DFT results

Na3RhH6 (sodium rhodium hydride) (space group Pnma), hole carriers by r²SCAN + SOC (remark: The holes are so heavy that they may hop rather than move in bands, which the calculation assumes) -> Seebeck coefficient S at T = 600 K and doping concentration 1e+18 cm⁻³ 854 μV/K, Seebeck coefficient S at T = 600 K and doping concentration 1e+19 cm⁻³ 657 μV/K, Seebeck coefficient S at T = 600 K and doping concentration 1e+20 cm⁻³ 458 μV/K, Seebeck coefficient S at T = 600 K and doping concentration 1e+21 cm⁻³ 258 μV/K
MgSc2HfO6 (magnesium scandium hafnium oxide) (space group R3), hole carriers by r²SCAN + SOC (remark: The holes are so heavy that they may hop rather than move in bands, which the calculation assumes) -> Seebeck coefficient S at T = 600 K and doping concentration 1e+18 cm⁻³ 885 μV/K, Seebeck coefficient S at T = 600 K and doping concentration 1e+19 cm⁻³ 687 μV/K, Seebeck coefficient S at T = 600 K and doping concentration 1e+20 cm⁻³ 488 μV/K, Seebeck coefficient S at T = 600 K and doping concentration 1e+21 cm⁻³ 290 μV/K